optB88-vdW//rev-vdW-DF2 gives adsorbed layer of N atoms on Co/Si-terminated CoSi(100) (1.17 nm² cell) (remark: not checked against measurements) an E<sub>f</sub> per adsorbate at 0.9 nm⁻² (average, referenced to N<sub>2</sub>(g)) of -0.09 eV and an E<sub>f</sub> per adsorbate at 3.4 nm⁻² (average, referenced to N<sub>2</sub>(g)) of -0.01 eV. HSE06 on r2SCAN geometries predicts that an In atom (bonded to 4 O and 1 H; to 5 O without the defect; 1.98 Å from the defect) at an O vacancy holding one H (charge +1; as H on metal; the missing O was bonded to 4 In; nearest metals In at 2.1 Å, In at 2.2 Å, In at 2.3 Å, Ga at 3.3 Å and In at 3.6 Å) in indium gallium oxide (amorphous, 1 In per 2 Ga) (remark: such values missed their lab check, which had only other elements; a learned potential made the glass) has a ¹¹⁵In NMR quadrupolar coupling parameter C_Q of -393 MHz. DFT (r2SCAN) predicts that an In atom (bonded to 5 O and 1 H; to 6 O without the defect; 2.02 Å from the defect) at an O vacancy holding one H (charge -1; as H on metal; the missing O was bonded to 2 In and 1 Ga; nearest metals Zn at 1.5 Å, In at 1.9 Å, Zn at 2.1 Å, Zn at 2.6 Å and Ga at 3.0 Å) in amorphous InGaZnO4 (cooled at 270 K/ps) (remark: such values missed their lab check, which had only other elements; a learned potential made the glass; metals trap two of the electrons, and in HSE06 such forms are almost never as stable as charge +1; includes a lasting rearrangement of the glass) has a ¹¹⁵In NMR quadrupolar coupling parameter C_Q of 190 MHz and a quadrupolar asymmetry parameter η<sub>Q</sub> of 0.71. HSE06+rVV10 on r2SCAN+rVV10 geometries predicts that one Sn atom on free-standing monolayer 1H-MoS2 with three empty S columns about one ring (remark: not checked against measurements; leaving the opening costs more) has a through-plane migration barrier across the sheet from the landing site of 1.20 eV. HSE06 on r2SCAN+rVV10 geometries predicts that AlN in the flat-layer P6_3/mmc-type hexagonal structure (planarity imposed), 16.7% of cation sites occupied by La (clamped to the wurtzite phase's (0001) plane at -2% biaxial strain, one quasi-random Al40La8N48 cell) (remark: not checked against measurements) has a highest occupied level with respect to that of the wurtzite film, using the anions for alignment of 0.28 eV and a conduction band minimum relative to that of the wurtzite film, aligned at the anions of -0.76 eV. ωB97M-V//ωB97X-D3(BJ) gives gaseous AsOBr2 (name: dibromooxoarsenic) (remark: not checked against measurements) an adiabatic ionization energy (rearranged cation) of 8.90 eV, an electron affinity (vertical) of 3.66 eV, an adiabatic EA of 4.23 eV and a vertical detachment energy of the anion of 4.55 eV. harmonic transition-state theory on optB88-vdW//rev-vdW-DF2 gives the reaction SiH* → H* + Si* on Mo/Si-terminated tetragonal MoSi2(110) (remark: the same calculation in rev-vdW-DF2 missed its lab check on barriers) a log₁₀ of the forward rate constant k<sub>f</sub> (s⁻¹) at 200 °C of 11.3, a log₁₀ of the forward rate constant k<sub>f</sub> (s⁻¹) at 300 °C of 11.6, a log₁₀ of the forward rate constant k<sub>f</sub> (s⁻¹) at 400 °C of 11.8 and a log10(k<sub>rev</sub>/s⁻¹) at 300 °C, per site at unit coverages of 10.8. PBEsol on HSE06 geometries predicts that C replacing Si next to Mg replacing Si in quartz (SiO<sub>2</sub>) [P3<sub>2</sub>21] (charge -1, spin 1/2, about C1 symmetry, nucleus: Si with 4 O at 1.60 to 1.66 Å, 1.66 Å from the atom with the most spin) has a spin-up minus spin-down electron count in the atom's Voronoi cell of -0.004 electrons.